Calculated properties

triclinic C<sub>16</sub>H<sub>11</sub>Cl<sub>2</sub>NO<sub>4</sub> (space group P-1, #2)
functional: r²SCAN+rVV10
electron density of states mass: 7.7 m_e
effective density of conduction states at 300 K: 5.3e+20 per cm³
distance to the next conduction band: 0.01 eV
hole mass: 12 m_e
hole density of states mass: 10 m_e
effective density of valence states at 300 K: 8.2e+20 per cm³

trigonal W<sub>3</sub>Te<sub>2</sub>Se<sub>4</sub> (space group P3m1, #156)
functional: r²SCAN+rVV10
electron density of states mass: 1.8 m_e
effective density of conduction states at 300 K: 6.1e+19 per cm³
distance to the next conduction band: 0.00 eV
hole mass: 0.88 m_e
hole density of states mass: 1.7 m_e
effective density of valence states at 300 K: 5.6e+19 per cm³

monoclinic vanadium(IV) oxide (space group C2/c, #15)
functional: r²SCAN+U
electron density of states mass: 4.0 m_e
effective density of conduction states at 300 K: 2e+20 per cm³
distance to the next conduction band of its spin: 0.00 eV
distance to the conduction bottom of the other spin: 0.68 eV
hole mass: 4.8 m_e
hole density of states mass: 3.0 m_e

La2CoF8 (space group C2/m)
functional: r²SCAN+U
electron density of states mass: 9.2 m_e
effective density of conduction states at 300 K: 7e+20 per cm³
distance to the next conduction band of its spin: 0.67 eV
distance to the conduction bottom of the other spin: 0.76 eV
hole density of states mass: 27 m_e
effective density of valence states at 300 K: 3.5e+21 per cm³

monoclinic Al<sub>2</sub>SiO<sub>5</sub> (space group Pm, #6)
functional: r2SCAN
electron density of states mass: 0.45 m_e
effective density of conduction states at 300 K: 7.6e+18 per cm³
distance to the next conduction band: 1.30 eV
hole mass: 13 m_e
hole density of states mass: 7.8 m_e
effective density of valence states at 300 K: 5.4e+20 per cm³

orthorhombic potassium tetrathiomolybdate(VI) (space group Pnma, #62)
functional: r²SCAN+rVV10
electron density of states mass: 1.1 m_e
effective density of conduction states at 300 K: 2.9e+19 per cm³
distance to the next conduction band: 0.18 eV
hole mass: 1.5 m_e
hole density of states mass: 1.8 m_e
effective density of valence states at 300 K: 6e+19 per cm³

monoclinic NaLi<sub>5</sub>F<sub>6</sub> (space group C2/m, #12)
functional: r2SCAN
electron density of states mass: 0.80 m_e
effective density of conduction states at 300 K: 1.8e+19 per cm³
distance to the next conduction band: 2.33 eV
hole mass: 4.6 m_e
hole density of states mass: 14 m_e
effective density of valence states at 300 K: 1.4e+21 per cm³

Cs3Sn2GeBr9 (space group P-3m1)
functional: r²SCAN+rVV10
electron density of states mass: 0.71 m_e
effective density of conduction states at 300 K: 1.5e+19 per cm³
distance to the next conduction band: 0.00 eV
hole mass: 0.056 m_e
hole density of states mass: 0.049 m_e
effective density of valence states at 300 K: 2.7e+17 per cm³

monoclinic KTb(CO<sub>3</sub>)<sub>2</sub> (space group C2/c, #15)
functional: r2SCAN
electron density of states mass: 1.4 m_e
effective density of conduction states at 300 K: 4e+19 per cm³
distance to the next conduction band: 0.27 eV
hole mass: 3.5 m_e
hole density of states mass: 4.7 m_e
effective density of valence states at 300 K: 2.5e+20 per cm³

orthorhombic C<sub>4</sub>H<sub>2</sub>F<sub>2</sub>N<sub>2</sub>O<sub>3</sub> (space group P2<sub>1</sub>2<sub>1</sub>2<sub>1</sub>, #19)
functional: r²SCAN+rVV10
electron density of states mass: 13 m_e
effective density of conduction states at 300 K: 1.2e+21 per cm³
distance to the next conduction band: 0.00 eV
hole mass: 10 m_e
hole density of states mass: 8.6 m_e
effective density of valence states at 300 K: 6.4e+20 per cm³

Mg8B5N10I (space group Imma)
functional: r2SCAN
electron density of states mass: 0.41 m_e
effective density of conduction states at 300 K: 6.5e+18 per cm³
distance to the next conduction band: 1.48 eV
hole mass: 2.9 m_e
hole density of states mass: 5.9 m_e
effective density of valence states at 300 K: 3.6e+20 per cm³

rhombohedral Ca<sub>3</sub>VCl<sub>8</sub> (space group R-3m, #166)
functional: r²SCAN+U+rVV10
electron density of states mass: 2.3 m_e
effective density of conduction states at 300 K: 8.8e+19 per cm³
distance to the next conduction band of its spin: 0.11 eV
hole mass: 28 m_e
hole density of states mass: 11 m_e
effective density of valence states at 300 K: 9.3e+20 per cm³

alpha-Ce(SO<sub>4</sub>)<sub>2</sub>·4H<sub>2</sub>O
functional: r²SCAN+rVV10
electron density of states mass: 38 m_e
effective density of conduction states at 300 K: 6e+21 per cm³
distance to the next conduction band: 0.00 eV
hole mass: 11 m_e
hole mass within layers: 16 m_e
hole density of states mass: 16 m_e

triclinic C<sub>24</sub>H<sub>24</sub>I<sub>2</sub>S<sub>2</sub>Si<sub>2</sub> (space group P-1, #2)
functional: r²SCAN+rVV10
electron density of states mass: 5.1 m_e
effective density of conduction states at 300 K: 2.9e+20 per cm³
distance to the next conduction band: 1.20 eV
hole mass: 3.3 m_e
hole density of states mass: 3.8 m_e
effective density of valence states at 300 K: 1.8e+20 per cm³

monoclinic NaTl(SeO<sub>4</sub>)<sub>2</sub> (space group C2/m, #12)
functional: r2SCAN
electron density of states mass: 0.61 m_e
effective density of conduction states at 300 K: 1.2e+19 per cm³
distance to the next conduction band: 2.89 eV
hole mass: 3.0 m_e
hole density of states mass: 4.0 m_e
effective density of valence states at 300 K: 2e+20 per cm³

triclinic Eu<sub>2</sub>GeRuO<sub>8</sub> (space group P1, #1)
functional: r2SCAN
electron density of states mass: 19 m_e
effective density of conduction states at 300 K: 2.1e+21 per cm³
distance to the next conduction band of its spin: 0.01 eV
distance to the conduction bottom of the other spin: 0.69 eV
hole mass: 5.8 m_e
hole density of states mass: 6.6 m_e

orthorhombic CeErSe<sub>3</sub> (space group Cmcm, #63)
functional: r²SCAN+rVV10
electron density of states mass: 0.40 m_e
effective density of conduction states at 300 K: 6.4e+18 per cm³
distance to the next conduction band of its spin: 0.48 eV
distance to the conduction bottom of the other spin: 0.11 eV
hole mass: 8.7 m_e
hole density of states mass: 4.2 m_e

monoclinic TiSe<sub>2</sub>O<sub>5</sub> (space group C2/c, #15)
functional: r²SCAN+U+rVV10
electron density of states mass: 4.7 m_e
effective density of conduction states at 300 K: 2.5e+20 per cm³
distance to the next conduction band: 0.43 eV
hole mass: 1.6 m_e
hole density of states mass: 2.5 m_e
effective density of valence states at 300 K: 9.6e+19 per cm³

tetragonal RbCuC<sub>2</sub> (space group P4<sub>2</sub>/mmc, #131)
functional: r2SCAN
electron density of states mass: 0.44 m_e
effective density of conduction states at 300 K: 7.3e+18 per cm³
distance to the next conduction band: 0.08 eV
hole mass: 1.3 m_e
hole density of states mass: 8.9 m_e
effective density of valence states at 300 K: 6.7e+20 per cm³

monoclinic Th(AsO<sub>4</sub>)Br (space group C2/m, #12)
functional: r2SCAN
electron density of states mass: 3.7 m_e
effective density of conduction states at 300 K: 1.8e+20 per cm³
distance to the next conduction band: 0.47 eV
hole mass: 1.1 m_e
hole density of states mass: 8.0 m_e
effective density of valence states at 300 K: 5.7e+20 per cm³

trigonal SrMgHgF<sub>6</sub> (space group P-31c, #163)
functional: r2SCAN
electron density of states mass: 0.74 m_e
effective density of conduction states at 300 K: 1.6e+19 per cm³
distance to the next conduction band: 0.60 eV
hole mass: 19 m_e
hole density of states mass: 19 m_e
effective density of valence states at 300 K: 2.1e+21 per cm³

CaYCuTe3 (space group Cmcm)
functional: r²SCAN+rVV10
electron density of states mass: 0.88 m_e
effective density of conduction states at 300 K: 2.1e+19 per cm³
distance to the next conduction band: 0.18 eV
hole mass: 0.55 m_e
hole density of states mass: 0.71 m_e
effective density of valence states at 300 K: 1.5e+19 per cm³

monoclinic C<sub>6</sub>H<sub>4</sub>IN<sub>3</sub> (space group P2<sub>1</sub>/c, #14)
functional: r²SCAN+rVV10
electron density of states mass: 2.4 m_e
effective density of conduction states at 300 K: 9.3e+19 per cm³
distance to the next conduction band: 0.03 eV
hole mass: 4.6 m_e
hole density of states mass: 7.1 m_e
effective density of valence states at 300 K: 4.7e+20 per cm³

monoclinic K<sub>3</sub>Ca<sub>2</sub>RhO<sub>6</sub> (space group C2/m, #12)
functional: r2SCAN
electron density of states mass: 11 m_e
effective density of conduction states at 300 K: 9.4e+20 per cm³
distance to the next conduction band of its spin: 0.00 eV
hole mass: 9.2 m_e
hole density of states mass: 13 m_e
effective density of valence states at 300 K: 1.2e+21 per cm³